First-principles data

According to rev-vdW-DF2, HCHO* dissociation to CH2* and O* on the PhEt-covered Mo(110) surface (1.7 PhEt/nm²) (1.75 nm² cell, PhEt: ethylbenzene) (remark: this method missed its lab check on clean surfaces' barriers; the search may have missed a lower arrangement of the layer; any barrier to entering the layer is left out) has a transition-state energy relative to the gas-phase reactant of -1.93 eV. According to rev-vdW-DF2, the reaction Rh(C2H4)2(Cp)* → Rh(C2H4)2* + (Cp)* on Rh(111) precovered with 5.1 O per nm² (1.57 nm² cell) (remark: this method missed its lab check on clean surfaces' barriers; any barrier to entering the layer is left out; only an estimate, as no saddle converged) has a transition-state energy relative to the gas-phase reactant of -0.34 eV. At the optB88-vdW//rev-vdW-DF2 level, the surface reaction SiH4_ads → SiH3_ads + H_ads on Ru(0001) with 11.8 × 10¹⁴ cm⁻² of preadsorbed F (1.02 nm² cell) (remark: the same calculation in rev-vdW-DF2 missed its lab check on clean surfaces' barriers; the barrier may be too high, as the path starts above the reactants' lowest state; the layer rearranges into a higher form than its reference, and a lower one may exist; a lower path, on which other bonds change too, may exist; the barrier may be too low, as DFT didn't follow the whole path; any barrier to entering the layer is left out) shows a transition-state energy relative to the gas-phase reactant of 0.06 eV. According to RPBE//rev-vdW-DF2, HCOOH* → HCOO* + H* on acac-precovered Ir(111) (3.1 acac/nm²) (1.61 nm² cell, acac: acetylacetonate) (remark: the layer has a lower arrangement that the search missed; counts from the reactant's rearranged layer; the top may be too high, as its layer is in a higher form than the reactant's; the search may have missed a lower arrangement of the layer; any barrier to entering the layer is left out) has a transition-state energy relative to the gas-phase reactant of 1.71 eV.